DFT results

BLYP run on ordered Cd0.5Hg0.5Te, (11-20)-oriented film, thickness ≈ 9 Å, indexed as {110} in the underlying cubic cell, Se substituted for the outermost Te finished: VBM depth below vacuum = 5.06 eV
rev-vdW-DF2 run on monoclinic Br4CoNi (C2/m), two-dimensional (2D) nanosheet, layer number N = 1 (remark: doubtful: the cells may be in different spin or electronic states, so their differences needn't come from the stated change) finished: maximum spin magnetic moment on a single atom = 2.415 Bohr magnetons
SevenNet-0 (machine-learned potential) run on monoclinic Al2GaLi3O6 (C2/m) finished: VRH shear modulus G = 73.37 GPa, VRH Young's modulus = 184.4 GPa, isotropic Poisson ratio (VRH) = 0.257, longitudinal sound speed in the polycrystalline material = 7.608 km/s, speed of sound (shear waves, polycrystal) = 4.352 km/s, elastic Debye temperature θ_D = 702.9 K
DFT (PBE) run on tetragonal MoO6Sr2Zn, substitutional vanadium on the Mo site, 1 in every 4 substituted (remark: doubtful: it includes the strain energy of another functional's geometry) finished: substitution energy = 1.02 eV
RPBE run on tetragonal ordered In0.5Al0.5P (P-4m2), point defect V_{In}×, 32-atom cell, chemical potentials of the pure elements (remark: doubtful: it includes the strain energy of another functional's geometry) finished: E_f = 3.60 eV
PET-OMAD-S+D3(BJ) (machine-learned potential) run on tetragonal ordered Al0.5In0.5Sb (P-4m2) finished: cell volume per atom = 30.6 Å³/atom
bond-order (force field) run on cubic ordered CdTe0.25Se0.75 (P-43m) finished: highest zone-center phonon frequency of the computed cell = 223.2 cm-1, E_mix (ref. CdSe and CdTe, both F-43m) = 4.681 meV atom⁻¹
DFT (PBEsol) run on rhombohedral CHfNZr (R3m), point defect Pb_{Hf}, 1 in every 7 substituted finished: cell length a = 3.278 angstrom, lattice constant c = 15.97 angstrom, avg. dopant–NN distance (6 neighbors) = 2.472 angstrom, ΔV_atom/V_atom = 2.847 %
PBE+D3(BJ) run on Ti2S2Se (P-3m1), sheet, 1 layer finished: WF = 4.60 eV
DFT (PBE) run on rhombohedral Al2NP (R3m), (11-20)-oriented surface, 5.2 Å slab (remark: doubtful: it includes the strain energy of another functional's geometry) finished: γ_surf = 0.74 J m⁻²
DFT-LDA run on rhombohedral BCMo2 (R-3m), point defect C_{i}×, 28-atom host supercell finished: maximum atomic displacement in the host lattice = 1.794 angstrom
DFT (PBE) run on TiNbGe4 (F222) (remark: doubtful: it includes the strain energy of another functional's geometry) finished: E_f = -0.35 eV atom⁻¹